{"compound": "NbV4Rh intermetallic", "space_group": "No. 216", "system": "-1.5% axial strain in the [001] direction", "method": "PET-MAD-S 1.6 (machine-learned potential)", "ΔE vs. the undeformed cell [meV per atom]": 1.101, "axial stress under uniaxial loading (tensile positive) [GPa]": -1.617}
{"compound": "MnFe2PdPt2 intermetallic", "space_group": "No. 99", "system": "in the unit cell of MnFe2PdNi2", "method": "r2SCAN-L", "electronic density of states near the Fermi level (within about 0.2 eV) [states/eV per atom]": 0.570, "near-EF spin polarization [%]": -34.84, "largest local magnetic moment (spin contribution) [μB]": 3.662}